With r2SCAN+rVV10 with HSE06 band edges, we obtain for RbBr(100) with an Ag₂BaGeS₄(001) overlayer a valence band offset of the film with respect to the substrate of 2.17 eV and a conduction band offset of the film with respect to the substrate of -1.56 eV.